{"formula": "K2Rb2SSe", "sg": "P4mm", "xc": "GGA-PBEsol", "median optical excitation energy [eV]": 5.169}
{"formula": "Be2 O1 Te1", "sg": "Cmmm", "xc": "evGW0@r2SCAN", "median optical excitation energy [eV]": 7.408}
{"formula": "Ir1 Na1 O6 Rb2", "sg": "Fm3̄m", "xc": "r²SCAN", "remark": "doubtful: two programs disagree under PBEsol", "median optical excitation energy [eV]": 1.952}
{"formula": "Cs1 K1 Mg1 Se2", "sg": "I4̄m2", "xc": "r²SCAN", "median optical excitation energy [eV]": 5.606}